Computed values

r2SCAN predicts that the VP/4H-SiC (0001̄) interface has an interface energy E_int of 1.25 J/m2.